First-principles data

According to band alignment (HSE06, as a correction to r2SCAN+rVV10), the (001) surface of Zn4S3Cl2 (I-4m2) (against: ZnS) has a barrier for electrons from cubic ZnS by HSE06 of -0.45 eV, a barrier for holes from cubic ZnS by HSE06 of 0.90 eV and a limiting barrier from cubic ZnS by HSE06 of -0.45 eV.

According to DFT-r2SCAN, the (10-11) surface of Fe2P-type Pt2Ge (P-62m) has a surface energy of 1.29 J/m2.

At the DFT-r2SCAN level, Zr4SnB2N2 (P3m1) shows a volume of 13.7 Å³/atom.

According to DFT-r2SCAN, the (10-10) surface of Ta3NbN4 (P-6m2) has a surface energy of 2.92 J/m2.

According to DFT-r2SCAN, BaW30Al4Ge2B32 (Cmmm) has a calculated band gap of 0.00 eV.

At the DFT-r2SCAN level, the (111) surface of Hf2Se3 (Fddd) shows a work function of 4.43 eV.

At the DFT-r2SCAN level, Sr3As2O6 (R-3) shows a volume of 16.0 Å³/atom.

According to DFT-r2SCAN, CoNi3Pt8 (P-3m1) has a volume of 14.2 Å³/atom.

At the r2SCAN+rVV10 level, Mg5Bi2Te2 (P42/nmc) shows a formation energy of -0.62 eV/atom.

According to r2SCAN+rVV10, BaGa2Te4 (Cccm) has a shear modulus of 15 GPa and a Young's modulus of 38 GPa.

At the DFT-r2SCAN level, Yb6Ni16Si7 (Fm-3m) shows a calculated band gap of 0.00 eV.

At the DFT-r2SCAN level, Mg2Ta3Mo2Si2N10 (R3m) shows a volume of 10.4 Å³/atom.

At the DFT-PBEsol level, Hf5PbSnB8 (P3m1) shows a formation energy of -0.87 eV/atom.

According to DFT-r2SCAN, Li3TaTe4 (I-43m) has a net magnetic moment of 0.00 μB/atom.

According to RPA on RPBE's orbitals, for r2SCAN's lowest face, RhCuAl2 (Cmme) has a surface energy by the RPA of 1.88 J/m².

According to DFT-r2SCAN, Pt5Au4B (Cmcm) has a bulk modulus of 199 GPa.